Computed values

When Li on Ti's site in rutile TiO2 [P42/mnm] is calculated with DFT (r2SCAN) (remark: this charge state isn't settled), the lithium Bader net charge at a total defect charge of +1 is 0.90 e, the lithium Bader net charge at a total defect charge of 0 is 0.90 e and the lithium Bader net charge at a total defect charge of -3 is 0.90 e.
When the reaction LaHCl2(g) → LaCl2(g) + H(g) is calculated with r2SCAN-D4//ωB97X-D3(BJ) (remark: not checked against measurements), the BDE at 0 K is 2.79 eV.
When the band of the rock of CH3 bonded to C (mixed with the C-C stretch of CH2 bonded to C and Si; skeletal bend at Si bonded to C, two Cl and N; the higher in wavenumber of 2 such; one mode per cell) at the reacting site after the step N-H* + Si(nPr)Cl3 → N-Si(nPr)Cl2* + HCl on β-Si3N4(0001) with 6.0 NH2/nm² and 6.0 NH/nm² (cell area 1.5 nm²) is calculated with r2SCAN+rVV10 (remark: such values missed their lab check in r2SCAN+rVV10; the product may have lower forms), the harmonic vibrational wavenumber ν̃ is 1085 cm⁻¹.
We ran ωB97X-D3(BJ) on gaseous RuO2F⁺ (triplet, cation of: fluorodioxoruthenium) (remark: a ground state's spin is unsure) and found that its mode 1 harmonic frequency (6 modes sorted low to high) is 69 cm⁻¹, its mode 2 harmonic frequency (6 modes sorted low to high) is 168 cm⁻¹, its mode 3 harmonic frequency (6 modes sorted low to high) is 308 cm⁻¹, its mode 4 harmonic frequency (6 modes sorted low to high) is 759 cm⁻¹, its mode 5 harmonic frequency (6 modes sorted low to high) is 877 cm⁻¹ and its mode 6 harmonic frequency (6 modes sorted low to high) is 1086 cm⁻¹.
When niobium on a lattice site in hexagonal close-packed Ti is calculated with RPBE (remark: the same calculation in PBEsol missed its lab check), the P_min, lowest principal value of the elastic dipole tensor Pij (P > 0 for expansion) is 0.3 eV, the intermediate principal elastic dipole component (sign convention: positive = expansive) is 0.3 eV and the elastic dipole tensor, max. principal value (> 0 for expansion) is 1.6 eV.
When CH3N(C)CH2CNCH2(ads) → CH3N(C)CH2CNCH(ads) + H(ads) on the Co(0001) surface is calculated with RPBE//rev-vdW-DF2 (remark: not checked against measurements), the reaction energy with each species adsorbed separately is 0.01 eV.
When AlN in the flat-layer P6_3/mmc-type hexagonal structure (planarity imposed), 33.3% of cation sites occupied by Gd (pinned to the wurtzite polymorph's (0001) surface mesh, biaxial in-plane strain of -1%, cation disorder from a single Al32Gd16N48 SQS) is calculated with DFT (LDA) (remark: not checked against measurements), the total energy difference with respect to the wurtzite-phase film is 411.5 meV per formula unit.
We ran DFT (r2SCAN) on N occupying the oxygen site in a-In2O3 (at the oxygen site with four indium nearest neighbours at 2.12, 2.12, 2.18 and 2.25 Å prior to defect formation) (remark: a learned potential made the glass; not checked against measurements, and a related check on crystals missed; one site in one model) and found that its reaction energy Er for occupying the vacant O site from ½N2 (charge state going from 0 to -1, electron chemical potential at the CBM, negative if downhill) is 0.55 eV and its reaction energy Er for occupying the vacant O site from ½N2 (charge state going from +2 to -1, electron chemical potential at the CBM, negative if downhill) is 1.49 eV.
We ran CCSD(T)//ωB97X-D3(BJ) on the gas-phase dissociative ionization e⁻ + ZnMe(NEtMe) → Zn(NEtMe) + CH3⁺ + 2 e⁻ (remark: not checked against measurements) and found that its thermochemical onset at 0 K is 13.15 eV.
When an adlayer of NH3 on W(110) (1.14 nm² cell) is calculated with rev-vdW-DF2, the Φ at 0.9 adsorbates per nm² is 4.27 eV, the q_Bader per adsorbate (average, 0.9 nm⁻²) is 0.07 e, the Φ at 3.5 adsorbates per nm² is 2.86 eV, the q_Bader per adsorbate (average, 3.5 nm⁻²) is 0.00 e, the Φ at 5.3 adsorbates per nm² is 2.54 eV and the q_Bader per adsorbate (average, 5.3 nm⁻²) is -0.06 e.
When a neutral As atom on Ge's site in H-terminated Ge(001)-(2×1) (1.28 nm² surface cell) is calculated with rev-vdW-DF2//r2SCAN+rVV10 (remark: r2SCAN+rVV10 missed its lab check), the sixth-layer segregation energy, referenced to the ninth layer, negative if favourable is -0.01 eV and the segregation energy from the ninth atomic layer to the top atomic layer, with that site's H gone to the gas as ½ H2 (negative if favourable) is -0.84 eV.
When the Si2H6–TiSi2(131) adsorption system (Strukturbericht C54 substrate, Si/Ti termination, Miller indices in the a < b < c setting) is calculated with detailed balance with unit sticking on RPBE//rev-vdW-DF2 (remark: the same calculation in rev-vdW-DF2 missed its lab check on binding energies), the common logarithm of the desorption rate coefficient k_des in s⁻¹ at 200 °C is 9.9, the common logarithm of the desorption rate coefficient k_des in s⁻¹ at 300 °C is 11.1 and the common logarithm of the desorption rate coefficient k_des in s⁻¹ at 400 °C is 11.9.
We ran r2SCAN on r2SCAN+rVV10 geometries on a C atom (bonded to O and Ru, and to 2 Mo of the surface) of intact adsorbed tricarbonyl(1,3-cyclohexadiene)ruthenium on Mo(110), with half a layer of O in threefold hollows (2×1) (coverage 0.89 per nm²) (remark: at best metastable, as a reacted form is lower) and found that its ground-state q_Bader(C) is 0.40 e, its Bader charge on core-ionised C, counting the hole's positive charge is -0.28 e and its gain in QTAIM electron population of the adsorbate due to the core hole (exaggerates the charge transfer) is 1.04.
When the reaction O-H* + SiCl4 → O-SiCl3* + HCl (first ligand exchange) on Si(100)-2×1 slab with one OH on every dimer atom on one side of the row and one H on every dimer atom on the other (1.18 nm² supercell) is calculated with HSE06-D3(BJ)//r2SCAN+rVV10 with a ωB97M-V cluster correction (remark: r2SCAN+rVV10 missed its lab check on barriers), the energy barrier relative to the adsorbed reactants is 0.58 eV, the saddle-point energy relative to the reactant asymptote is 0.16 eV, the Ea,rev (from adsorbed products) is 1.02 eV and the effective barrier with desorption included (largest climb from any state to a later one along the reaction path) is 0.58 eV.
When a surface Si atom (bonded to 3 O, and to C of the adsorbate; 1.2 Å below the adsorbate-free surface's top heavy atom) beside reacted 3-hexyne (inserted into a surface Si-O bond) on dehydrated a-SiO2 (strained, exposed Si sites, 1.4 free OH nm⁻²) (areal coverage of 0.69 per square nanometer) is calculated with HSE06 ΔSCF on r2SCAN+rVV10 geometries (remark: its lab check passed, but had no case like this; one small patch, and a learned potential made the glass; the surface is metastable, as it has a lower form; other products may be lower), the EB(Si 2p3/2) (adsorbate-free surface E_vac = 0, calibrated to one experimental line) is 108.14 eV and the silicon 2p3/2 core-electron binding energy shift (ΔCEBE) from the same level in the substrate is -0.71 eV.
When an O atom (neighbours Zn at 1.91 Å (which has 4 O), Zn at 2.03 Å (5 O), In at 2.16 Å (6 O), Zn at 2.28 Å (5 O)) in non-crystalline In–Ga–Zn oxide with [In]:[Ga]:[Zn] = 3:1:1 (undefected host, quenched structure no. 1, broadening width 1 eV, energies corrected to reproduce the experimental peak in ZnO) is calculated with r2SCAN with a full core hole (remark: such values missed their lab check; a learned potential made the glass), the O K-edge XAS peak position (5th of 5 peaks) is 546.1 eV.
When aqueous [RuOF4(OH)]⁻ (octahedral, singlet) is calculated with ωB97M-V/SMD//B3LYP-D4 with no outer waters, the Ru partial atomic charge (IAO) is 2.04 e, the ⟨q_IAO⟩ of the F ligands is -0.62 e, the q_IAO(OH ligand) is -0.31 e, the partial charge of the oxo oxygen in the intrinsic atomic orbital basis is -0.26 e and the most positive IAO partial charge among the hydrogen atoms is 0.413 e.
We ran LAK ΔSCF on r2SCAN geometries on an O atom (of a hydroxyl; neighbours Zn at 2.12 Å (which has 5 O), Zn at 2.14 Å (4 O), In at 2.25 Å (5 O); H at 0.972 Å; 0.97 Å from the defect) at an O vacancy holding two H (charge +2; as one H on metal and a hydroxyl; the missing O was bonded to 1 In and 3 Zn; nearest metals Zn at 2.0 Å, Zn at 2.3 Å, Zn at 2.4 Å, In at 2.4 Å and Zn at 3.2 Å) in amorphous In-Zn oxide (In:Zn = 1:3) (remark: a learned potential made the glass; without the cell's charged background, about 0.2 eV higher per unit of positive charge) and found that its ΔBE(O 1s) relative to the O mean in the defect-free film is 1.72 eV.
We ran ωB97M-V/C-PCM//B3LYP-D4 on the aqueous cleavage of the Si-N bond of Si(OH)3-NH2 (a cluster model of silicon nitride) by OH⁻ (3 further explicit waters, etchant at 1 mol/L, associative path) (remark: this method missed its lab check) and found that its G(INT3, adduct) − G(separated reactants) at 25 °C is -4.4 kJ mol⁻¹, its G_rel of the 4th TS (Si–N bond-breaking step, 25 °C, separated reactants as reference) is -5.4 kJ mol⁻¹ and its product-complex free energy at 25 °C, referenced to the free reactants is -53.0 kJ mol⁻¹.
When tetragonal (P42/nmc) ZrO2 with Ca on 3.12% of the cation sites and compensating vacancies on 1.56% of the O sites (clamped to the polar phase's (001) plane at -1% biaxial strain, in its own lowest orientation, one quasi-random Zr31CaO63 cell) is calculated with DFT (PBEsol) (remark: the same calculation in r2SCAN+rVV10 missed its lab check), the one third of the trace of the static dielectric tensor at fixed strain is 46.0, the static relative permittivity perpendicular to the film plane, strain held fixed, 4-fold axis lying in the plane is 61.4, the lowest principal clamped static permittivity ε^S is 20.8, the intermediate principal clamped static permittivity ε^S is 54.2 and the highest principal component of the static clamped-strain permittivity is 62.9.
When a P4mm KNbO3(001) slab between two RuO2-terminated SrRuO3(001) electrodes held at the same potential (17 cation layers, KO-terminated, cubic perovskite SrRuO3 strained to match the film, abrupt interfaces, single domain) is calculated with spin-polarized r2SCAN+rVV10 on geometries relaxed without spin (remark: the same calculation in HSE06 missed its lab check; sensitive to spin), the n-type SBH (polarization away from the interface) is 1.08 eV, the electron barrier height for polarization directed toward the interface is 0.24 eV, the hole barrier Φh at the interface with negative bound polarization charge is 0.90 eV and the p-type SBH (polarization into the interface) is 1.73 eV.
When a gain peak (mostly the O-H stretch of weakly hydrogen-bonded OH bonded to Ge; the higher in wavenumber of 2 such) in the infrared difference spectrum (after less before, reacting groups only, field normal to the surface, 20 cm-1 line width) of the step O-H* + SiMe3(NMe2) → O-SiMe3* + HNMe2 on germanium (100)-(2×1) surface with one OH group and one hydrogen atom per dimer and the groups lined up on one side of the row (cell area 1.3 nm²) is calculated with r2SCAN+rVV10 (remark: not checked against measurements; this method's intensities are noisy on Si and Ge, and weak ones by twofold or more; the product may have lower forms), the IR intensity increase ΔI per cell, as one line of the same peak height is 8.8 km/mol.
We ran r2SCAN-D4/SMD//B3LYP-D4 on the aqueous-phase reaction between H2O2 and GeH(OH)3 forming H2O and Ge(OH)4 (non-ionized species at 1 mol·L⁻¹ in pure water, solvent not modeled explicitly) (remark: checked against only a few measurements) and found that its Gibbs free energy of reaction at 25 °C is -371.7 kJ mol⁻¹.
We ran hybrid DFT (HSE06) on regular Zn-O bond near the a-HfO2/a-InGaZnO4 interface (0.4 Å into the amorphous HfO2 from interface 1, total charge 0, reaction: among the atoms of Zn-O + HF, a step that breaks Ga-O, Ga-O, Zn-O, Zn-O, O-H, Hf-O and Hf-O and forms Zn-O, O-H and Hf-O) (remark: one path at one site in one model; not checked against measurements) and found that its EIS relative to neutral site + HF(g) is -1.10 eV and its final-state energy relative to the isolated neutral site and gas-phase HF is -1.35 eV.
We ran rev-vdW-DF2 on CH3N(C)CH2 adsorbed on Ni-terminated δ-Ni2Si(100) (axes b < a < c) (remark: this method missed its lab check) and found that its ΔE_form with CH4, NH3 and H2 gases as the energy reference is 3.88 eV.
We ran LC-ωPBE-D3(BJ)/SMD//B3LYP-D4 on the aqueous cleavage of the Si-O bond of SiH3-OSiH3 (a cluster model of hydrogen silsesquioxane) by acid hydrolysis with H3O⁺ (with 3 extra explicit water molecules and 1 M etchant, via an associative route) (remark: this method missed its lab check; probably too high, as the hydronium must stay beside the bond) and found that its reactant-complex free energy at 25 °C, referenced to the free reactants is 36.6 kJ mol⁻¹, its relative Gibbs energy of intermediate 1 (adduct, 25 °C, separated reactants = 0) is 73.8 kJ mol⁻¹, its Gibbs energy ΔG of transition state 2 (transfer of hydrogen) relative to the infinitely separated reactants at 25 °C is 71.8 kJ mol⁻¹, its G(INT2, adduct) − G(separated reactants) at 25 °C is 69.6 kJ mol⁻¹, its Gibbs free energy change from the isolated reactants to the third transition state (coupled Si-O cleavage and H transfer) at 25 °C is 71.6 kJ mol⁻¹ and its product-complex free energy at 25 °C, referenced to the free reactants is 50.9 kJ mol⁻¹.
When AlN in the flat-layer P6_3/mmc-type hexagonal structure (planarity imposed), 8.33% of cation sites occupied by In (pinned to the wurtzite polymorph's (0001) surface mesh, biaxial in-plane strain of +3%, cation disorder from a single Al44In4N48 SQS) is calculated with DFT (PBEsol) (remark: not checked against measurements), the total energy difference with respect to the wurtzite-phase film is 229.7 meV per formula unit.
When Ga3Nb5 [I4/mcm, no. 140] (relaxed using the r2SCAN functional) is calculated with LAK + Boltzmann transport with a constant relaxation time (remark: the same calculation in r2SCAN missed its lab check on Hall coefficients for a constant mean free path; a component's sign depends on the scattering that is assumed; may not be converged; so anisotropic that a polycrystal's value can lie far from the mean), the initial slope dρ_H/dB of the ordinary Hall resistivity for B ∥ a at 295 K (negative if electron-like) is 3.39 ×10⁻¹⁰ m³/C, the weak-field ordinary Hall constant at 295 K for a c-axis field (positive if hole-like) is 2.87 ×10⁻¹⁰ m³/C and the ordinary Hall effect (OHE) coefficient averaged over orientations at 295 K (weak field, negative for electrons) is 3.22 ×10⁻¹⁰ m³/C.
We ran HSE06 + Boltzmann transport with a constant mean free path on Li2CdPb [F-43m] (r2SCAN structure) (remark: the same calculation in r2SCAN missed its lab check; the lattice has imaginary phonons at 295 K in one or more functionals) and found that its initial slope dρ_H/dB of the ordinary Hall resistivity at 295 K (negative if electron-like) is -12.2 ×10⁻¹⁰ m³/C.
When P on S's site in free-standing monolayer 2H-WS2 is calculated with rev-vdW-DF2 (remark: such values missed their lab check), the charge-state transition level (0/-1) referenced to the VBM is 0.48 eV, the charge-state transition level (0/-1) under the CBM is 1.39 eV and the Fermi-level position of the 0/-1 charge-state transition, with the vacuum level as zero is -5.45 eV.
We ran r2SCAN + Landauer transport on the bcc Mo(110) / CrB-type ZrAl(001) junction (from bottom to top, interface supercell of 14:5 surface cells, strain no more than 2.1%, close-packed rows 7° off those of the crystal before) (remark: this method missed its lab check on sharp joins of pure metals; an idealized interface; it has moments that may be an artifact; a lower structure may exist) and found that its RA is 2.28 fΩ m², its mean reflection coefficient for electrons arriving from the bottom Mo layer is 78.3 %, its averaged electron reflection probability from the overlying ZrAl side is 41.6 % and its specific Landauer conductance (per unit area) is 0.2623 ×10¹⁵ S/m².
We ran optB88-vdW//rev-vdW-DF2 on atomic Zn on Ru(0001) (remark: the same calculation in rev-vdW-DF2 missed its lab check on binding energies) and found that its harmonic Gibbs free energy of adsorption at 10 Pa and 200 °C is -0.63 eV, its harmonic Gibbs free energy of adsorption at 10 Pa and 300 °C is -0.43 eV and its harmonic Gibbs free energy of adsorption at 10 Pa and 400 °C is -0.23 eV.